CsBaBr3 (10-14) (R3c) by r²SCAN+rVV10 → surface energy σ 0.26 J/m2
Zr4AlGe (I422) by linear response in r²SCAN → λ_e-ph 0.39
Cd4OSe3 (P-43m) by HSE06 → calculated band gap 0.78 eV
alpha-divanadium pentoxide (Pmmn) by Slack's formula on r²SCAN+U's elastic constants → Slack-model lattice thermal conductivity κ_L at 300 K 3.3 W m⁻¹ K⁻¹ [expt.: thermal conductivity 4.4 W/(m K) (298 K)]